DFT results

Calculations on La2Ir4SnAs3 (space group P-4m2) with r²SCAN yield a nearest neighbours (Ir–As) of 2.41 Å, a nearest neighbours (Ir–Sn) of 2.61 Å and a nearest neighbours (La–As) of 3.23 Å.